{"formula": "NaCl-type MgO supercell (16 f.u.) with 2 Al and 2 Li substituting for Mg", "case": "space group P4/mmm, lowest-energy configuration sampled, fully relaxed at zero pressure", "xc": "r²SCAN+rVV10", "remark": "not checked against measurements", "effective coordination number of Li": 5.6, "largest displacement of Li from its ideal site [Å]": 0.00, "mean bond length of Al [Å]": 1.941, "shortest bond of Al [Å]": 1.906, "effective coordination number of Al": 5.7, "largest displacement of Al from its ideal site [Å]": 0.00}